Computed values

At the HISS level, a-Ga$_{2}$O$_{3}$ + 1 H2O (incorporated molecularly or as 2 OH) (at a site beside a void where it rests at charge 0 as two hydroxyls, with O bonded to Ga at 1.82 Å, Ga at 2.08 Å, and O bonded to Ga at 1.88 Å, Ga at 1.98 Å, Fermi level at the conduction band minimum, against water vapour) (remark: a learned potential made the glass; not checked against measurements, and a related check on crystals missed; without dispersion; one site in one model) shows a formation energy of the defect in the 0 charge state of -1.56 eV.

According to HSE06 on r2SCAN geometries, an O atom (bonded to 2 In and 2 Zn at 1.95 to 2.61 Å) in In-Zn-O in the amorphous phase (In:Zn at. ratio 1:2) (pristine, quenched model 6) (remark: such values missed their lab check; a learned potential made the glass) has a NQCC C_Q for ¹⁷O of 1.74 MHz.

According to DD-PBE0 on HSE06 geometries, Pd on the Si site (PdSi) in beta-silicon nitride (P6$_{3}$/m, no. 176) (charge state -2, S = 1, approximately Cs symmetry) has a total nitrogen spin population of 0.66 electrons, a total palladium spin population of 1.26 electrons and a total silicon spin population of 0.08 electrons.

According to r2SCAN, an In atom (bonded to 5 O; 2.53 Å from the defect) at an O vacancy (charge +2; the missing O was bonded to 2 Ga and 1 Zn; nearest metals Zn at 2.2 Å, In at 2.5 Å, Ga at 2.7 Å, Ga at 3.0 Å and Zn at 3.2 Å) in amorphous phase of In-Ga-Zn-O with 2:3:1 cation stoichiometry (remark: such values missed their lab check, which had only other elements; a learned potential made the glass; the sign means little, as η is near 1) has a ¹¹⁵In NQCC (C_Q) of -259 MHz and an asymmetry parameter η of the electric field gradient tensor of 0.91.

According to HISS, the Zr-O pair (Zr$_{\mathrm{Si}}$–O$_{\mathrm{i}}$) in alpha-quartz silica (overall spin moment 2 μB when the defect charge is +2, 1 μB when it is +1) (remark: it has rearranged away from the named sites; one vibration describes it poorly; from an extrapolated curve; such values missed their lab check) has a Huang–Rhys S of the final charge state +2 after a vertical transition at the geometry of charge state +1 of 84.

According to HSE06, the N-C pair (N$_{\mathrm{Si}}$–C$_{\mathrm{i}}$) in diamond cubic silicon (Fd$\bar{3}$m, no. 227) (overall spin moment 1 μB when the defect charge is 0, 0 μB when it is -1) (remark: such values missed their lab check) has a Franck–Condon shift d$_{FC}$ in charge state 0, from the geometry of charge state -1 of 0.17 eV, a Huang–Rhys S of the final charge state 0 after a vertical transition at the geometry of charge state -1 of 6.0, an energy of the effective phonon mode at charge 0, 1D configuration coordinate for the 0/-1 transition of 29 meV, a Franck–Condon shift d$_{FC}$ in charge state -1, from the geometry of charge state 0 of 0.16 eV, a Huang–Rhys S of the final charge state -1 after a vertical transition at the geometry of charge state 0 of 5.0 and an energy of the effective phonon mode at charge -1, 1D configuration coordinate for the 0/-1 transition of 31 meV.

According to r2SCAN+rVV10 on r2SCAN geometries, an interstitial Ca atom in borosilicate glass with a B:Si ratio of 4:15 (averaged over cells with only the lowest-energy site of each counted) (remark: not checked against measurements; the glass is a bond-switching model) has a transition level ε(+2/0) measured from the VBM of 3.53 eV.

According to HSE06 on r2SCAN geometries, an O atom (bonded to 1 In, 2 Ga and 1 Zn at 1.85 to 2.24 Å) in amorphous phase of In-Ga-Zn-O with 1:4:1 cation stoichiometry (pristine, quenched model 3) (remark: such values missed their lab check; a learned potential made the glass) has a NQCC C_Q for ¹⁷O of -2.11 MHz.

According to PBEsol ΔSCF on r2SCAN+rVV10 geometries, a surface Ti atom (bonded to 5 O, and to N of the adsorbate; 1.5 Å below the adsorbate-free surface's top heavy atom) beside intact adsorbed pyridine on (001)-oriented anatase TiO$_{2}$ after surface hydroxylation (4.7 × 10¹⁴ terminal OH groups/cm²) (at a coverage of 0.78/nm²) (remark: the real surface's full reconstruction is left out; less sure for a transition metal in a compound) has a Ti 2p3/2 BE shift from the substrate signal of -0.05 eV.

According to HSE06 + transition-state theory with a kT/h prefactor, near-interface oxygen vacancy in a-Al$_{2}$O$_{3}$/a-SiO$_{2}$ (0.9 Å into the amorphous SiO2 from interface 1, total charge 0, reaction: Si-Si + a free H atom → Si• + H-Si, or a bridge of H) (remark: one path at one site in one model; not checked against measurements) has a log10(k$_{rev}$/s⁻¹) with zero-point energy correction at 125 °C of 10.8 and a log10(k$_{rev}$/s⁻¹) with zero-point energy correction at 400 °C of 11.9.

According to r2SCAN, substitutional Mn (MnGe) in germanium-I (uncharged, 3 unpaired e⁻) has a nearest-neighbor Mn–Ge distance of 2.43 Å, a bond-stretching force constant k between Mn and its nearest Ge neighbor of 7.3 eV/Å², a distance from Mn to each of its 2nd to 4th closest Ge neighbours of 2.46 Å and a Mn–Ge stretching force constant for the 2nd to 4th nearest Ge atoms of 5.7 eV/Å².

According to r2SCAN+rVV10, the reaction NH2* + H2O2 → OOH* + NH3 (surface group's replacement) on AlN(10-10), with one NH2 on each top Al and one H on each top N (0.93 nm² cell) (remark: not checked against measurements; includes a rearrangement after desorption; other bonds change too) has a gaseous product desorption energy of -0.68 eV.

At the TASK on r2SCAN geometries level, GaSb (F-43m) at a substitutional Sn doping level of 5.5×10²⁰ cm⁻³ (Sb-site dopant fraction x = 3.12%) (regular array of uncharged dopant atoms, r2SCAN+rVV10-optimized cell of the undoped host, spin-orbit effects omitted) (remark: not checked against measurements) shows a L-valley energy relative to the conduction band minimum in the undoped host of 0.225 eV, a change in L-valley energy upon doping, measured from the conduction band edge of -0.021 eV, a height of the valley at 0.81 of the Γ-to-X distance above the bottom of the conduction band in the pure host of 0.684 eV and a doped-minus-undoped energy of the conduction valley at fraction 0.81 along Γ–X, each referenced to its own band edge of -0.034 eV.

At the HSE06-D3(BJ)//r2SCAN+rVV10 level, the reaction Zr* + 4 F* + 4 Ga(NMe2)3(g) → Zr vacancy + Zr(NMe2)4(g) + 4 GaF(NMe2)2(g) at a top Zr atom (originally bonded to 6 F) on β-ZrF4(-111) (1.80 nm² cell) (remark: r2SCAN+rVV10 missed its lab check on which materials etch) shows a net reaction energy per atom removed of 4.31 eV.

According to r2SCAN+rVV10, B3-type AlN with cation-site occupancies of 8.33% Sr and 8.33% Hf (fully relaxed Al$_{40}$Sr$_{4}$Hf$_{4}$N$_{48}$ supercell, one special quasi-random structure) (remark: not checked against measurements) has an a-axis lattice constant of 4.500 Å.

According to r2SCAN, an In atom (with a share of the trapped electrons; neighbours O at 2.12, 2.18, 2.26 and 2.45 Å; nearest metal Ga at 3.10 Å; 1.76 Å from the defect) at an O vacancy (charge 0; the missing O was bonded to 2 In and 1 Ga; nearest metals In at 1.5 Å, In at 1.8 Å, Ga at 2.2 Å, In at 3.6 Å and Ga at 3.7 Å) in amorphous phase of In-Ga-Zn-O with 3:2:1 cation stoichiometry (remark: a learned potential made the glass; the structure isn't a minimum in HSE06) has an additional s electron count in the atom's sphere compared with its defect-free value of 0.13.